SevenNet-l3i5 (machine-learned potential) predicts that the (001) facet of layered perovskite Sr$_2$TiO$_4$ (6.3 Å film) has a surface energy γ of 0.68 J/m².
r2SCAN meta-GGA gives the (111) facet of Ca$_2$Rh [Fm$\bar{3}$m, no. 225] (3.9 Å film) a surface energy γ of 0.59 J/m².
MS0 predicts that a neutral Ga-on-Al antisite (site 3 of 3) in In3GaAl3N7 [Cm] (42-atom cell, from the pure elements) (remark: doubtful: it includes the strain energy of another functional's geometry) has a formation energy E$_f$ of 2.06 eV.
DFT (PBEsol) predicts that the (110) facet of TlInF$_3$ [C2/m, no. 12] (8.4 Å film) has a surface energy γ of 0.19 J/m².
HSE03 predicts that the (110) facet of In$_3$Se$_4$ [C2/m, no. 12] (11.4 Å film) has a density of states N(E) averaged over approximately E$_F$ ± 0.2 eV of 0.219 states/eV per atom.
r2SCAN+SOC predicts that Pd$_{Si}$ in Hf$_3$Si$_2$ [P4/mbm, no. 127] (1 in 12) has a density of states N(E) averaged over approximately E$_F$ ± 0.4 eV of 0.665 states/eV per atom.
DFT (PBEsol) predicts that V$_{Zn}^{0}$ in Rh$_3$Zn [P6$_3$/mmc, no. 194] (24-atom cell, Rh-rich) has a formation energy E$_f$ of 2.28 eV.
r2SCAN meta-GGA gives the (100) facet of V$_{10}$Mo [C2/m, no. 12] (15.9 Å film) a surface energy γ of 2.88 J/m².
MACE-MPA-0 (machine-learned potential) predicts that S$_{Se}$ (site 1 of 2) in La$_6$SnP$_2$Se$_3$ [P$\bar{1}$, no. 2] (1 in 9) has a ΔE$_{sub}$ of -0.22 eV.
r2SCAN meta-GGA gives the (110) facet of CdSiN$_2$ [I$\bar{4}$2d, no. 122] (13.5 Å film) a surface energy γ of 1.99 J/m².
DFT (PBEsol) gives the (100) facet of ScNbSi [I4/mmm, no. 139] (3.8 Å film) a surface energy γ of 2.06 J/m².
r2SCAN meta-GGA predicts that FePtCu$_3$ [Cm, no. 8] has a net magnetization of 0.62 μ_B/atom.